Simulation summary

When (CH3)3CNH2 adsorbed on Ru(0001) precovered with 2.0 CH2CHCHCH2 per nm² (1.02 nm² cell) is calculated with rev-vdW-DF2, the shortest N-Ru distance (adsorbate N, surface Ru) is 2.28 Å, the r_max(C–C), adsorbate-internal bonds is 1.54 Å and the d_C–N of the adsorbed species is 1.50 Å.